At the r2SCAN+rVV10 level, AuSbSe (Cm) shows a maximum phonon frequency of 191 cm-1, a DOS-weighted average phonon frequency ωav of 113 cm-1, a ΘD from the first moment of the phonon DOS of 217 K, a largest phonon band gap of 12 cm-1, a phonon zero-point energy EZP of 21.0 meV/atom and a heat capacity per unit mass at constant volume and 298 K of 0.183 kJ/(kg K).
At the r²SCAN level, tetragonal LiGeBO4 (I-4) shows a maximum phonon frequency of 1095 cm-1, a highest zone-center longitudinal optical phonon frequency of 1095 cm-1, a DOS-weighted average phonon frequency ωav of 530 cm-1, a ΘD from the first moment of the phonon DOS of 1017 K, a largest phonon band gap of 128 cm-1 and a phonon zero-point energy EZP of 98.5 meV/atom.